ZnGeP2 (I-42d, #122), in the unit cell of SnGeP2 by PBEsol → DOS within ~0.2 eV of EF 0.261 states/eV per atom